Computed values

RPBE gives interstitial B at the metastable form of the coincidence interface of Si-terminated NiSi2(111) with N-terminated TiN(111) (1 solute per 0.88 nm², 7:12 surface unit cell match, twist angle 10.9°, TiN strain -2.8% and -2.8%) (remark: the same calculation in r2SCAN missed its lab check; an idealized interface, with no sites tried inside the TiN; the clean interface may be only metastable; the conductor would break within itself first; the fracture surfaces are metastable) a Rice-Wang change in cleavage work per impurity atom (negative when embrittling), impurity left on the NiSi₂ side of the cleaved interface of 0.34 eV.
r2SCAN on HSE06 geometries predicts that a substitutional La impurity at the Hf site paired with a substitutional W impurity at the Hf site in HfZrO₄ (hafnium zirconate) (Pc, #7) (polar orthorhombic phase, Hf and Zr in alternate (001) planes, charge -2, spin 3/2, about C1 symmetry, nucleus: Zr with 7 O at 2.05 to 2.31 Å, 3.46 Å from the atom with the most spin) (remark: hardly checked against measurements for such a metal; the isotropic part is numerically unsure by about 3 MHz; the isotropic part lacks core polarization; in a test radical the isotropic part was over 25% off the all-electron value) has a ⁹¹Zr isotropic hyperfine coupling constant of -5.00 MHz.
r2SCAN+rVV10 gives the band of the C-C stretch of CH3 bonded to C (mixed with the rock of CH3 bonded to C; skeletal bend at C bonded to three C and N; the highest in wavenumber of 3 such; 4 modes per cell) at the reacting site after the step Si-H* + Mo(NtBu)2(NMe2)2 → Si-Mo(NtBu)2(NMe2)* + HNMe2 on Si(100)-(2×1), with one H on each dimer atom (1.2 nm² cell) (remark: the product may have lower forms) a lower end of the band's harmonic frequency range of 1224 cm^-1, an upper end of the band's harmonic frequency range of 1233 cm^-1, a harmonic frequency (E ⊥ surface) of 1224 cm^-1 and a harmonic vibrational wavenumber for polarisation in the surface plane of 1230 cm^-1.
rev-vdW-DF2 predicts that SiH2CH3 adsorbed on Ni/Si-terminated NiSi(111) precovered with 2.6 Si per nm² (1.16 nm² cell) has a net Bader charge of the adsorbate of 0.19 e, a change in surface work function after adsorption of -0.26 eV and a wavenumber of the stiffest harmonic adsorbate mode of 3021 cm^-1.
LAK on r2SCAN geometries gives a Zn atom (bonded to 4 O; 3.14 Å from the defect) at an O vacancy with one H 2.3 Å away (charge -1; as H on metal; the missing O was bonded to 1 Ga and 3 Zn; the metals nearest to the vacant site are Zn at 1.3 Å, Ga at 1.5 Å, Zn at 2.0 Å, Zn at 2.4 Å and Zn at 3.5 Å) in a-Ga-Zn-O (cation ratio Ga:Zn = 1:5) (remark: such values missed their lab check; a learned potential made the glass; metals trap two of the electrons, and in HSE06 such forms are almost never as stable as charge +1) an electric quadrupole interaction constant C_Q(⁶⁷Zn) of 32.0 MHz.
r²SCAN predicts that an In atom (with a share of the trapped electrons; neighbours O at 2.06, 2.14, 2.15, 2.24 and 2.28 Å; nearest metal In at 3.04 Å; 2.02 Å from the defect) at an O vacancy (charge 0; the missing O was bonded to 4 In; nearest metals In at 1.9 Å, In at 2.0 Å, In at 2.4 Å, In at 2.5 Å and In at 3.6 Å) in amorphous In2O3 (remark: a learned potential made the glass; it may ionize in a larger cell) has a change in s-orbital occupation in the atomic sphere relative to the same atom in the defect-free structure of 0.04.
PBEsol on HSE06 geometries gives an O vacancy with added 2 F (charge 0; 1.4 Å into the amorphous InGa3Zn2O8 from the interface; nearest its centre are F at 1.1 Å, F at 1.5 Å and Ga at 2.0 Å) in a stack of a-HfO₂/a-InGa₃Zn₂O₈ stack (remark: atoms' shifts narrowly missed their lab check; one small model of the interface; includes a wider rearrangement of the stack) a defect-induced initial-state ΔEB(O 1s) for one atom at a distance of 3.0 Å from the defect center of 0.05 eV, a defect-induced initial-state ΔEB(Zn 2p) for one atom at a distance of 3.2 Å from the defect center of -0.31 eV, a defect-induced initial-state ΔEB(Ga 2p) for one atom at a distance of 3.2 Å from the defect center of 0.01 eV, a defect-induced initial-state ΔEB(O 1s) for one atom at a distance of 3.3 Å from the defect center of 0.10 eV, a defect-induced O 1s BE shift without final-state effects (one atom 3.4 Å from the defect center, 3rd highest signed value of the 3 site types there) of -0.20 eV and an initial-state O 1s core-level shift (CLS) in binding energy due to the defect for a single atom at 3.4 Å from its centre (2nd highest in value of 3 inequivalent sites there) of -0.07 eV.
transition-state theory with Eckart tunneling on ωB97M-V//ωB97X-D3(BJ) predicts that the gas-phase oxidative addition WCp2 + CH4 → WH(CH3)Cp2 (remark: this method missed its lab check on rates; needs a change of spin, so may be far slower; may be far slower at low pressure; a path in another spin may be far faster; strong spin-orbit coupling is left out) has a triplet-channel log₁₀[k∞(100 °C)/(cm³ molecule⁻¹ s⁻¹)] of -36.3, a triplet-channel log₁₀[k∞(200 °C)/(cm³ molecule⁻¹ s⁻¹)] of -31.2, a triplet-channel log₁₀[k∞(300 °C)/(cm³ molecule⁻¹ s⁻¹)] of -27.7 and a triplet-channel log₁₀[k∞(400 °C)/(cm³ molecule⁻¹ s⁻¹)] of -25.3.